Computed values

[Cu(C7H6N2)(OH)(H2O)4]⁺(aq), octahedral, doublet, ligand bound by 1 ring N, protonated at ring N; ligand, in any protonation state: benzimidazole | B3LYP-D4/C-PCM with no outer waters | Cu–N(ring) bond length: 1.984 Å | d(Cu–OH): 1.893 Å | shortest Cu–OH2 bond length: 2.231 Å | maximum Cu–O distance to coordinated water: 2.326 Å
aqueous-phase [Cu(C3H4N2)(OH)], linear, singlet, ligand bound by 1 ring N, protonated at ring N; ligand, in any protonation state: pyrazole | B3LYP-D4/C-PCM with no outer waters | Cu–N(ring) bond length: 1.887 Å | d(Cu–OH): 1.841 Å
aqueous-phase [Cu(C7H3NO4)(H2O)2], square pyramidal, doublet, ligand bound by 2 carboxyl O and 1 ring N; ligand, in any protonation state: dipicolinate | B3LYP-D4/C-PCM with no outer waters | Cu–N(ring) bond length: 1.916 Å | Cu–O_carboxyl bond distance: 2.033 Å | shortest Cu–OH2 bond length: 2.003 Å | maximum Cu–O distance to coordinated water: 2.284 Å